First-principles data

We ran DFT (r2SCAN) on an O atom (bonded to 4 In at 2.13 to 2.29 Å) (the higher in coupling of 2 such) in amorphous In2O3 (a-In2O3) (defect-free, quenched sample 7) (remark: such values missed their lab check; a learned potential made the glass; the sign means little, as η is near 1) and found that its C_Q(¹⁷O) is 2.02 MHz and its electric field gradient asymmetry parameter is 0.97.
When an O atom (bonded to 4 In; 3.21 Å from the defect) at an O vacancy holding one H (charge +1; as H on metal; the missing O was bonded to 2 In and 1 Ga; nearest metals Ga at 2.0 Å, In at 2.3 Å, In at 2.7 Å, Zn at 3.7 Å and Ga at 3.8 Å) in amorphous In-Ga-Zn-O (In:Ga:Zn = 10:1:1) is calculated with LAK on r²SCAN geometries (remark: such values missed their lab check; a learned potential made the glass), the C_Q(¹⁷O) is 2.49 MHz.
When an O atom (bonded to 1 In, 1 Ga and 1 Zn; 3.43 Å from the defect) at an O vacancy holding two H (charge 0; as two H on metals; the missing O was bonded to 2 In and 1 Ga; nearest metals Ga at 1.8 Å, In at 2.1 Å, In at 2.5 Å, Ga at 3.0 Å and Zn at 3.0 Å) in amorphous In-Ga-Zn-O (In:Ga:Zn = 2:3:1) is calculated with LAK on r²SCAN geometries (remark: such values missed their lab check; a learned potential made the glass), the C_Q(¹⁷O) is -4.98 MHz.
When an O atom (bonded to 2 In and 1 Ga at 1.97 to 2.17 Å) in amorphous In-Ga mixed oxide with a molar In-to-Ga ratio of 3:1 (defect-free, quenched sample 7) is calculated with HSE06 on r²SCAN geometries (remark: such values missed their lab check; a learned potential made the glass), the C_Q(¹⁷O) is 4.84 MHz.
We ran LAK on r²SCAN geometries on an O atom (bonded to 2 In and 1 Zn; 2.80 Å from the defect) at an O vacancy with one H 2.6 Å away (charge -1; as H on metal; the missing O was bonded to 2 In and 1 Zn; the metals nearest to the vacant site are Zn at 1.7 Å, In at 1.7 Å, In at 1.9 Å, In at 3.2 Å and Zn at 3.7 Å) in amorphous In-Zn oxide (In:Zn = 1:2) (remark: such values missed their lab check; a learned potential made the glass; metals trap two of the electrons, and in HSE06 such forms are almost never as stable as charge +1) and found that its C_Q(¹⁷O) is 5.41 MHz.
We ran HSE06 on r²SCAN geometries on an O atom (bonded to 2 Ga and 2 Zn; 3.16 Å from the defect) at an O vacancy holding one H (charge -1; as H on metal; the missing O was bonded to 2 Ga and 1 Zn; nearest metals Zn at 1.6 Å, Ga at 1.7 Å, Ga at 1.9 Å, Ga at 3.2 Å and Ga at 3.2 Å) in amorphous In-Ga-Zn-O (In:Ga:Zn = 1:4:1) (remark: such values missed their lab check; a learned potential made the glass; metals trap two of the electrons, and in HSE06 such forms are almost never as stable as charge +1) and found that its C_Q(¹⁷O) is -3.08 MHz.
When an O atom (bonded to 3 In and 1 Ga; 3.81 Å from the defect) at an O vacancy with one H 2.7 Å away (charge -1; as H on metal; the missing O was bonded to 1 In and 3 Zn; the metals nearest to the vacant site are In at 1.4 Å, Zn at 2.2 Å, Zn at 2.4 Å, Zn at 3.0 Å and In at 3.2 Å) in amorphous InGaZnO4 is calculated with DFT (r2SCAN) (remark: such values missed their lab check; a learned potential made the glass; metals trap two of the electrons, and in HSE06 such forms are almost never as stable as charge +1; includes a lasting rearrangement of the glass), the C_Q(¹⁷O) is -1.55 MHz and the electric field gradient asymmetry parameter is 0.88.
We ran HSE06 on r²SCAN geometries on an O atom (bonded to 2 In and 2 Zn at 1.96 to 2.18 Å) in amorphous In-Zn oxide (In:Zn = 1:3) (defect-free, quenched sample 6) (remark: such values missed their lab check; a learned potential made the glass) and found that its C_Q(¹⁷O) is 1.24 MHz.